Calculated properties

Task: estimate the r2SCAN+SOC result for La3Ir7Cu2 in No. 12.
Answer: DOS within ~0.4 eV of E_F 0.677 states/eV per atom

Task: estimate the PBEsol+D3(BJ) result for LaZn3Si in No. 42.
Answer: DOS within ~0.4 eV of E_F 0.295 states/eV per atom

Q: What does vdW-DF3-opt1 give for niobium(IV) selenide (NbSe2) in No. 194?
A: The DOS within ~0.4 eV of E_F is 0.611 states/eV per atom.

Task: estimate the DFT-r2SCAN result for Fe substituting for In (6-fold site) in Pt2In3 in P-3m1 (5.56% Fe).
Answer: DOS within ~0.4 eV of E_F 0.266 states/eV per atom, spin polarization near the Fermi level -13.86 %, cell spin magnetic moment 3.695 μB and largest local magnetic moment (spin contribution) 3.447 μB

Task: estimate the vdW-DF3-opt1 result for substitutional Li on the Ag site (Li_Ag) in ScPd2Ag in No. 123 (substitution level 1/8).
Answer: DOS within ~0.4 eV of E_F 0.492 states/eV per atom

Q: What does DFT-r2SCAN give for substitutional Zn on the In site (Zn_In) (next to 2 In and 10 Ir) in Ir5In3 in No. 65 (8.33% Zn doping)?
A: The DOS within ~0.4 eV of E_F is 0.842 states/eV per atom.

Task: estimate the OFR2 result for Ti4CoNi3Si4 in Pm.
Answer: DOS within ~0.4 eV of E_F 0.646 states/eV per atom

Task: estimate the HSE12 result for substitutional Ir on the Ti site (Ir_Ti) in L12 TiPt3 in No. 221 (substitution level 1/8) (remark: doubtful).
Answer: DOS within ~0.4 eV of E_F 0.339 states/eV per atom

Task: estimate the DFT-PBEsol result for Na substituting for Ca (8-fold site) in Ca2Ir2GaSi in P4mm (1 in 8).
Answer: DOS within ~0.4 eV of E_F 0.386 states/eV per atom

Task: estimate the DFT-HSE06 result for W4Mo5 in No. 139.
Answer: DOS within ~0.4 eV of E_F 0.404 states/eV per atom

Q: What does DFT-r2SCAN give for substitutional Nb on the vanadium site (Nb_V) (15-fold site) in V3C in No. 63 (substitution level 1/18)?
A: The DOS within ~0.4 eV of E_F is 0.518 states/eV per atom.

Q: What does DFT-PBEsol give for the neutral Ti vacancy (V_Ti) in TiMoAl6 in No. 123 (periodic cell with 32 atoms)?
A: The DOS within ~0.4 eV of E_F is 0.430 states/eV per atom.

Task: estimate the HISS result for a neutral Sn vacancy (site 2 of 2) in ScPt12Sn3 in P4/mmm (32-atom cell).
Answer: DOS within ~0.4 eV of E_F 0.452 states/eV per atom

Q: What does DFT (LDA) give for HfZrGe2 in No. 166?
A: The DOS within ~0.4 eV of E_F is 0.281 states/eV per atom.

Q: What does AM05 give for YNi6Ge6 in No. 162?
A: The DOS within ~0.4 eV of E_F is 0.553 states/eV per atom.

Q: What does r2SCAN+D3(BJ) give for PtSTe in No. 6?
A: The DOS within ~0.4 eV of E_F is 0.301 states/eV per atom.